First-principles data

Ag$_{6}$In$_{2}$SnSb (P-6m2, #187) was studied in PBEsol, where its average DOS within approximately ±0.2 eV of the Fermi level equals 0.370 states/eV per atom.
Within HSE06+D3, C8H8N2O2 (C2/c) (at 3 GPa) (remark: doubtful) is found to have an orientationally averaged effective hole mass (harmonic average) of 2.648 m₀.
Within LDA, HgTlAsSe (R3m, #160) (remark: doubtful: it includes the strain energy of another functional's geometry) is found to have an E$_{form}$ of -0.04 eV per atom.
Within HSE12s, ZnCoSe$_{2}$ (P-4m2, #115) is found to have a theoretical electronic band gap of 2.81 eV.